First-principles data

Calculations on Li$_4$Ca$_3$Si$_2$N$_6$ [C2/m] with an estimate of Ce³⁺'s light (r2SCAN+U ΔSCF and a learned potential's force constants) yield an estimated Stokes shift of Ce³⁺ of 0.21 eV and an estimated width of each of Ce³⁺'s two emission bands at 300 K of 200 meV.